Task: estimate the GGA-PBEsol result for Cs3Na6SbAs2O12 (I222) (+4.5% shear strain between [010] and [001]) (remark: doubtful).
Answer: hole mass (harmonic mean over directions) 2.168 m_e

Task: estimate the r2SCAN+D3(BJ) result for S2As2O9 (P21/c).
Answer: hole mass (harmonic mean over directions) 2.497 m_e

Task: estimate the GGA-PBEsol result for CsKInBi (R3m) (at 1.5 GPa).
Answer: hole mass (harmonic mean over directions) 0.633 m_e

Task: estimate the r²SCAN result for CaFeOS (Cmc21) (remark: doubtful).
Answer: hole mass (harmonic mean over directions) 5.530 m_e